Simulation summary

Task: estimate the r²SCAN with HSE06 band edges + a polaron self-interaction correction result for F on O's site in ferroelectric LiTaO3 (R3c) (remark: the host's gap is unsure; this method missed its lab check).
Answer: (+1/0) defect level above the top of the valence band 4.92 eV and (+1/0) defect level below the bottom of the conduction band 0.52 eV

Task: estimate the HSE06-D3(BJ)//r²SCAN+rVV10 result for the reaction C3H8(g) → CH(CH3)2* + H* (dissociative adsorption; CH(CH3)2 goes to the Si atom and H to the C atom) at two bonded surface atoms (bare Si and bare C) on 4H-SiC(11-20) that is otherwise covered with H (1.07 nm² simulation cell) (remark: r2SCAN+rVV10 missed its lab check on barriers; a lower path may exist).
Answer: energy barrier measured from the adsorbed state 1.32 eV, TS energy vs. separated reactants 0.83 eV, reverse activation barrier E_a(rev) 3.37 eV and energetic span δE, max(E_j − E_i) with state j after state i 1.32 eV

Q: What does TASK give for interstitial hydrogen near the SiO2-on-Si0.75Ge0.25(110) interface, Si0.75Ge0.25 strained to Si (0.6 Å into the Si0.75Ge0.25 from interface 2, 2 Si neighbours at charge +1, 1 Si at charge -1) (remark: one site in one model; the same calculation in HSE06 missed its lab check)?
A: The effective correlation energy U_eff at charge state 0 is -0.31 eV.

Q: What does ωB97M-V//ωB97X-D3(BJ) give for the gas-phase dissociation SiMe2I⁺ → SiMe2 + I⁺ (remark: not checked against measurements)?
A: The dissociation energy (T = 0 K) is 5.96 eV.

Task: estimate the r²SCAN + Boltzmann transport with a constant mean free path result for the Ni-Al compound Ni5Al3 (Cmmm) (r²SCAN geometry, c < a < b setting) (remark: this method missed its lab check).
Answer: low-field ordinary Hall constant at 295 K for a field applied along the a direction (positive if hole-like) -2.88 ×10⁻¹⁰ m³/C, weak-field ordinary Hall coefficient at 295 K with the magnetic field along the b axis -3.66 ×10⁻¹⁰ m³/C, low-field ordinary Hall coeff. (295 K, B ∥ c, n-type negative) -2.40 ×10⁻¹⁰ m³/C and orientationally averaged weak-field ordinary Hall coefficient at 295 K -2.98 ×10⁻¹⁰ m³/C

Q: What does r²SCAN+rVV10 give for the etch step (*Si)GeBr3 → *SiBr + GeBr2(g) (GeBr2 leaving) on (111) surface of silicon with one H atop every top-layer Si atom (in-plane supercell area: 1.15 nm2)?
A: The interatomic Si-Br distance in the activated complex (bond made by the reaction) is 2.78 Å, the r(Ge-Br) at the TS, bond broken is 2.49 Å, the r(Ge-Si) at the TS, bond broken is 2.69 Å and the lower limit of the imaginary vibrational frequency at the transition state is 107 cm^-1.

Q: What does PBE0-D3(BJ)//ωB97X-D3(BJ) give for the gas-phase dissociative electron attachment e⁻ + Ta(tBu)Cl4 → TaCl4⁻ + tBu (remark: not checked against measurements; a ground state's spin is unsure)?
A: The thermochemical threshold at 0 K is 0.00 eV.

Q: What does r²SCAN give for an Os substitutional on Ga in indium gallium zinc oxide (P2/m) (ordered cation arrangement, most stable geometry at each charge q) (remark: the spin is unsure; not checked against measurements)?
A: The defect relaxation volume in charge state +1 at E_F = E_VBM is 7.2 Å3, the relaxation volume in charge state +1 with the Fermi level at the conduction band minimum is 10.4 Å3, the change in formation energy per unit tensile biaxial strain in the (001) plane for charge state +1 with the Fermi level at the valence band maximum is 11 meV/% and the formation energy change per unit tensile strain under [100] uniaxial stress, q = +1, E_F at the valence band maximum is 5 meV/%.

Task: estimate the r²SCAN ΔSCF on r²SCAN+rVV10 geometries result for a C atom (bonded to 3 H and N; C-N 1.41 Å; one of 2 alike) of intact adsorbed SiMe2(NMe2)2 on Ru(0001), with a quarter layer of O in hcp hollows (2×2) (coverage 0.99 per nm²) (remark: its lab check passed, but had no case like this).
Answer: C 1s core-level binding energy relative to E_F (calibrated against one experimental peak) 285.19 eV

Q: What does r²SCAN give for a Ti substitutional on Ga in β-gallium sesquioxide (C2/m) (4i site, CN = 6 (O), mean d = 2.00 Å)?
A: The unpaired-electron count n_unp at a net charge of +1 is 0.0 and the unpaired-electron count n_unp at a net charge of 0 is 1.

Q: What does ωB97X-D3(BJ) give for the prereactive complex in the gas-phase abstraction reaction of Zn(C2H5)2 with OH forming Zn(CH3CH)(C2H5) and H2O (multiplicity: doublet)?
A: The C-H bond length (bond that breaks during the reaction) is 1.10 Å, the Mayer bond order of the reaction's scissile C–H bond is 0.95, the r_O–H (bond formed during the reaction) is 2.80 Å and the O–H Mayer BO (bond made in the reaction) is 0.00.

Q: What does r²SCAN+rVV10 give for a Si dangling bond (three O back bonds) near the interface of SiO2 with the polar faces of 4H-SiC (4.6 Å into the amorphous SiO2 from interface 1, the Si face, (0001), of 4H-SiC against SiO2, total charge 0, reaction: Si-F + H2O → Si-OH + HF) (remark: one path at one site in one model; a higher saddle may be missing; not checked against measurements)?
A: The relative energy of the transition structure (zero: neutral passivated defect alone + gaseous H2O) is 1.03 eV.

Q: What does CCSD(T)//ωB97X-D3(BJ) give for the HCO + OH dissociation channel of the isolated HCOOH molecule (parent molecule: formic acid) (remark: not checked against measurements)?
A: The D_0 is 4.61 eV.

Q: What does B2GP-PLYP-D3(BJ)//ωB97X-D3(BJ) give for HfF2(NH2)⁻ formation by electron attachment to gas-phase HfF3(NH2) with loss of a neutral fluorine atom (remark: not checked against measurements)?
A: The thermochemical threshold at 0 K is 6.09 eV.

Task: estimate the r²SCAN result for F on O's site next to F on O's site in α-quartz SiO2 (P3221) (charge 0, C1 symmetry, atom: the defect's F with the longer distance to its nearest Si, with 1 Si as neighbours) (remark: the structure may be metastable in r2SCAN).
Answer: Einstein frequency along the stiffest axis (all other atoms fixed) 675 cm^-1, Einstein-oscillator wavenumber ν̃_E for one atom vibrating along its second-stiffest axis in an otherwise rigid lattice 290 cm^-1 and Einstein-oscillator wavenumber ν̃_E for one atom vibrating along its axis of smallest force constant in an otherwise rigid lattice 191 cm^-1

Task: estimate the a collision-limit estimate on ωB97M(2)//PBE0-D3(BJ) result for the gas-phase reaction ZrF4(OH2) → ZrF4 + H2O (remark: not checked against measurements).
Answer: upper-limit estimate of log10(k_∞ / s⁻¹) at T = 200 °C 8.6, upper-limit estimate of log10(k_∞ / s⁻¹) at T = 300 °C 9.8 and upper-limit estimate of log10(k_∞ / s⁻¹) at T = 400 °C 10.7